Computed values

amorphous InGaZnO4 generated with a cooling rate of 3 K/ps, O atom (bonded to 2 In and 2 Zn; 2.75 Å from the defect) at an O vacancy holding one H (charge +1; as H on metal; the missing O was bonded to 3 In; nearest metals In at 1.9 Å, In at 2.2 Å, In at 2.3 Å, Ga at 2.9 Å and Ga at 3.5 Å) | LAK on r²SCAN geometries (remark: such values missed their lab check; a learned potential made the glass) | oxygen-17 quadrupolar coupling C_Q 3.64 MHz